Sn6Ge7Te10S3 (space group R3, rhombohedral) | r2SCAN+rVV10 | G-modulus 21 GPa | elastic modulus 53 GPa